Simulation summary

When N4Nb2TaV (Pmm2, orthorhombic) (2:2 superlattice) is calculated with LDA, the mean distance from V to its 6 nearest neighbours is 2.112 Å.

We ran r2SCAN on TaVNbCN2 (Amm2) (1 + 1 superlattice) and found that its mean distance from V to its 6 nearest neighbours is 2.079 Å.